DFT results

Calculations on the gas-phase ion-pair formation e⁻ + InCl2(hfac) → InCl(hfac)⁺ + Cl⁻ + e⁻ (hfac: hexafluoroacetylacetonato) with r2SCAN-D4//ωB97X-D3(BJ) (remark: not checked against measurements) yield a thermochemical threshold at 0 K of 8.01 eV. With r2SCAN meta-GGA, we obtain for Zn on Si's site near the interface of amorphous SiO2 on amorphous InGaZnO4 (5.3 Å into the amorphous SiO2 from interface 1, at a site bonded to 4 O, Fermi level at the VBM of amorphous InGaZnO4, against hcp Zn and Si) (remark: one site in one model; not checked against measurements) an E_f (q = 0) of 8.89 eV, an E_f (q = -1) of 10.05 eV and an E_f (q = -2) of 11.98 eV. Calculations on vacancy-mediated Au diffusion in zirconium disilicide in Cmcm (Si-site substitution with a V_Si partner, c < a < b setting) with optB86b-vdW on r2SCAN geometries (remark: not checked against measurements; activation energies built on it missed their lab check) yield an activation energy for migration in the [100] direction of 1.26 eV, an upper estimate of the hopping barrier for two-dimensional migration within the (010) plane of 1.26 eV, an upper-bound activation energy for migration in three dimensions of 2.28 eV and an energy of the highest solute–vacancy exchange transition state above the lowest-energy solute–vacancy pair of 1.26 eV. Calculations on the (Ga_Hf + V_O) complex in ordered Hf0.5Zr0.5O2 in Pc (polar orthorhombic phase, Hf and Zr in alternate (001) planes, charge 0, spin 1/2, on the O site with 2 Hf and 1 Zr at a mean 2.11 Å, about C1 symmetry, nucleus: O with 1 Hf at 2.03 Å, 1 Ga at 2.05 Å and 1 Zr at 2.15 Å, 2.05 Å from the atom with the most spin) with PBEsol on HSE06 geometries (remark: this charge is never the stable one) yield an isotropic ¹⁷O HFCC of -67.7 MHz, an electron–nuclear dipolar coupling constant T for ¹⁷O (A∥ = A_iso + 2T) of -11.9 MHz, an electric quadrupole interaction constant eQV_zz/h of O-17 of -2.55 MHz and a local spin population from Voronoi analysis of 0.093 electrons. With r2SCAN meta-GGA, we obtain for a Ga atom (bonded to 4 O; 2.61 Å from the defect) at an O vacancy (charge 0; the missing O was bonded to 1 In and 2 Ga; nearest metals Ga at 1.4 Å, In at 1.7 Å, Ga at 2.6 Å, Ga at 3.5 Å and Ga at 3.5 Å) in non-crystalline In-Ga oxide of metal composition In:Ga = 1:5 (remark: such values missed their lab check; a learned potential made the glass; includes a lasting rearrangement of the glass) a ⁷¹Ga C_Q of -17.0 MHz and an asymmetry parameter of the nuclear quadrupole interaction of 0.53. Calculations on a near-interface interstitial H atom in the pseudomorphic Al0.25Ga0.75As-on-GaAs(001) stack (GaAs side of interface 1 at 0.1 Å, 1 As + 1 Ga bonded (q = +1) and 1 Ga bonded (q = -1)) with HSE06 hybrid DFT (remark: one site in one model; this method missed its lab check; includes rebonding) yield a mass-weighted displacement ΔQ between charge states +1 and -1 of 10.4 amu^½ Å. Calculations on the (W_Hf + H_i) complex in monoclinic hafnium dioxide (charge 0, C1 symmetry, local vibrational mode: the 2nd highest of 3, a bend or wag of H across its bond to W) with r2SCAN meta-GGA yield a fractional contribution of the defect's hydrogen atom to the kinetic energy of the mode of 0.96. Calculations on F interstitial at the coincidence-site interface between θ-CuAl2(001) (Al-terminated) and WC-type TaN(0001) (N-terminated) (solute coverage 1 atom per 1.08 nm², 3:15 coincidence cell, 15° rotation, TaN strained 0.1% and -3.7%) with DFT (PBEsol) (remark: the same calculation in r2SCAN missed its lab check; an idealized interface, with no sites tried inside the TaN; it's nearly two separate defects in one place; the fracture surfaces are metastable; the conductor would break within itself first) yield a solute-induced change in the work of separation per solute atom in the Rice-Wang model, solute on the CuAl2 side after fracture (negative = embrittling) of -0.65 eV. With PBE0-D3(BJ) on r2SCAN+rVV10 geometries, we obtain for the reaction Ge-O + CH3OH → Ge-OCH3 + H-O of one molecule with one Ge-O bond in GeO2 in non-crystalline form (for one 1.77 Å Ge–O bond selected for low product energy, attacked Ge coordinated by 4 O, leaving O by 2 Ge, Ge–O–Ge angle 111°) (remark: not checked against measurements; a learned potential made the glass; other bonds change too) a pre-reactive complex energy relative to the separated reactants (free molecule and empty glass) of -0.80 eV. With optB86b-vdW on r2SCAN geometries, we obtain for Ni_Al in aluminium in Fm-3m (remark: not checked against measurements) a solution energy of Ni relative to bulk Ni of -0.85 eV. With RPBE//r2SCAN+rVV10, we obtain for the reaction Zn(C2H5)2(g) → ZnC2H5* + C2H5* (dissociative adsorption; ZnC2H5 goes to the Sb atom and C2H5 to the Ga atom) at two bonded surface atoms (bare Ga and bare Sb) on clean GaSb(110) (1.58 nm² cell) (remark: not checked against measurements) an adsorption energy before reaction (negative if bound) of 0.32 eV and a reaction energy relative to the separated reactants of -0.21 eV. Calculations on the ligand transfer F* + Hhfac → hfac* + HF, which hands hfac to a top Li atom (originally bonded to 5 F) on (100) surface of LiF (periodic surface cell, 1.18 nm² in area) with r2SCAN+rVV10 (remark: the product has a lower form) yield a ΔE_ZPE for the reaction, from isolated reactants to isolated products of -0.09 eV.